DFT results

Compound  Case  Theory  Remark  log10 of the rate constant from the adsorbed state in s⁻¹ at 400 °C
amorphous Si3N4 with 4.3 NH2 and 4.3 NH per nm²  reaction N-H* + MoO2Cl2 → N-MoO2Cl* + HCl at a full inhibitor layer of butyltrihydroxysilane (bound by Si(nBu)(OH)3 + NH2* → SiC4H11O3* + NH3; 3.4 per nm²), 1.16 nm² cell, gas at 10 Pa  transition-state theory on optB88-vdW//r2SCAN+rVV10  not checked against measurements; an unconfirmed saddle; its edge-sharing tetrahedra may be unusually reactive; one patch of a glass that a learned potential made; the slab has a lower form; with estimated vibrations  -3.8